Computed values

| Formula | System | Theory | Ruthenium–oxygen bond length [Å] | Lower end of the Ru–Ru bond-length range [Å] | Longest Ru–Ru bond length [Å] | Bond length between surface Ru and adsorbate Cl [Å] |
|---|---|---|---|---|---|---|
| (2×2)-O/Ru(0001) (0.25 ML, hcp hollow) | surface Ru atom (bonded to O and 9 Ru, and to Cl of the adsorbate; 1.1 Å below the adsorbate-free surface's top heavy atom; one of 3 alike) beside adsorbed atomic Cl, coverage = 0.99/nm2 | r2SCAN+rVV10 | 2.01 | 2.59 | 2.83 | 2.48 |